Computed values

* gaseous SnF4(NMe3)⁻, doublet, anion of: tetrafluoro(trimethylamine)tin: ωB97X-D3(BJ) highest Hirshfeld spin population on one F atom 0.12, Hirshfeld spin population on the trimethylamine ligand 0.1